[HSE06 hybrid DFT] Ni3AuSn2 [P-3m1, #164]: mean atomic volume = 14.7 A^3/atom
[MACE-MPA-0 (machine-learned potential)] Mg2Zn2OTe3 [Cm, #8]: formation energy from the elements = -0.90 eV per atom
[vdW-DF3-opt1] KHI2 [I4/mcm, #140]: formation energy from the elements = -1.02 eV per atom
[HSE06 hybrid DFT] InZnGa6 [P4/mmm, #123]: formation energy from the elements = 0.07 eV per atom
[r2SCAN meta-GGA] trigonal BaSi2 [P-3m1], -2.4% uniaxial strain along [11-20], other dimensions held: density of electronic states g(E) within roughly 0.2 eV on either side of the Fermi level = 0.290 states/eV per atom, average Fermi velocity = 5.792 10⁵ m/s, Drude plasma energy ħω_p averaged over directions = 3.510 eV, ⟨ρλ⟩ (orientational average) = 27.23 10⁻¹⁶ Ω m², elastic strain energy = 5.782 meV per atom, uniaxial stress σ (positive in tension) = -3.192 GPa
[WC] SrCu2O2 [I41/amd, #141]: mean atomic volume = 14.4 A^3/atom
[r2SCAN meta-GGA] Fr2AuCl5 [P4/mmm, #123] (remark: doubtful: it relaxed to a cell whose proportions differ from the given one's by over 8%): softest optical mode frequency at q = 0 (negative if unstable) = 23.99 1/cm
[AM05+SOC] B2 RhAl [Pm-3m], +2% biaxial strain in the (111) plane, other dimensions held: density of electronic states g(E) within roughly 0.2 eV on either side of the Fermi level = 0.336 states/eV per atom, average Fermi velocity = 4.970 10⁵ m/s
[r²SCAN+D4] Al3P2As [I-4m2, #119]: formation energy from the elements = -0.69 eV per atom
[GGA-PBEsol] Cs2GeSeTe [P21/m, #11] (remark: doubtful): average high-frequency dielectric constant = 6.167, isotropically averaged refractive index n(λ → ∞) = 2.483
[r2SCAN meta-GGA] CdHg2Zn2Se5 [I-4m2, #119]: softest optical mode frequency at q = 0 (negative if unstable) = 20.01 1/cm
[r2SCAN meta-GGA] NaGeO6I [P312, #149]: mass density = 4.715 g/cc, mean nearest-neighbour distance = 1.950 Å, unit cell dimension a = 5.005 Å, unit-cell edge length c = 5.171 Å, mean Na-site bond distance (CN = 6) = 2.422 Å
[GGA-PBEsol] Sc4Se3STe2 [C2, #5]: softest optical mode frequency at q = 0 (negative if unstable) = 26.00 1/cm
[r2SCAN meta-GGA] Be3Cd2Zn2Se7 [R3m, #160]: calculated minimum direct band gap = 1.721 eV
[PBE0-1/3] Cs3Ga3Sb2AsH3 [R3, #146]: Hill shear modulus = 19.35 GPa, Hill-averaged Young's modulus = 47.78 GPa, highest phonon frequency at q = 0 for the cell used in the calculation = 1660 1/cm, E_mix (ref. CsGaSbH and CsGaAsH, both P3m1) = 0.674 meV per atom, Poisson's ratio νH in the Hill approximation = 0.234, polycrystalline longitudinal elastic wave velocity vl = 3.418 km s⁻¹
[r2SCAN meta-GGA] Hf2Si [I4/mcm, #140], (001)-plane biaxial strain: +2.4%, cell clamped out of plane: softest optical mode frequency at q = 0 (negative if unstable) = 102.7 1/cm
[DFT-LDA] Na2SrSnCl6 [R3]: calculated minimum direct band gap = 3.496 eV
[GGA-PBEsol] VWMo2Si8 [Pmmm, #47]: density of electronic states g(E) within roughly 0.4 eV on either side of the Fermi level = 0.255 states/eV per atom, Hill shear modulus = 168.8 GPa, Hill-averaged Young's modulus = 400.8 GPa, Poisson's ratio νH in the Hill approximation = 0.187, polycrystalline longitudinal elastic wave velocity vl = 7.985 km s⁻¹, polycrystalline transverse sound velocity = 4.954 km s⁻¹
[GFN1-xTB (tight binding)] In2AlP2As [I-4m2, #119]: elastic modulus C44 = 26.19 GPa, Poisson's ratio νH in the Hill approximation = 0.347, Vickers hardness (empirical model) = 3.389 GPa, polycrystalline longitudinal elastic wave velocity vl = 4.664 km s⁻¹, polycrystalline transverse sound velocity = 2.259 km s⁻¹, elastic-constant Debye temperature TD = 259.3 K
[HSE06 hybrid DFT] Mg2Hg2ZnS5 [Cm, #8]: compression modulus = 62 GPa
[PET-MAD-S 1.6 (machine-learned potential)] Sr3STe2 [I4/mmm, #139]: formation energy from the elements = -2.17 eV per atom
[GGA-PBEsol] In2Al3As5 [I-4m2, #119], at 1 GPa (remark: without LO-TO splitting): highest Γ-point phonon frequency = 370 1/cm
[r²SCAN+D3(BJ)] In3BP3Sb [Amm2]: CBM effective mass = 0.09 m0
[r2SCAN meta-GGA] HfRu2Si [Fm-3m] (remark: without LO-TO splitting): highest Γ-point phonon frequency = 250 1/cm